{"compound": "t-ZrO2:La (P42/nmc) with 12.5% La on the cation sublattice and 3.12% charge-compensating V_O on the O sublattice", "system": "on a (111) polar-phase template at -2% epitaxial strain, in its own energetically favored orientation, one Zr28La4O62 quasirandom configuration", "method": "r2SCAN+rVV10", "remark": "the tetragonal cell is distorted, and is tetragonal only on average", "effective coordination number of La": 7.5, "mean bond length of La [Å]": 2.429, "effective coordination number of Zr": 6.7, "mean bond length of Zr [Å]": 2.151, "effective coordination number of O": 3.4, "mean bond length of O [Å]": 2.167}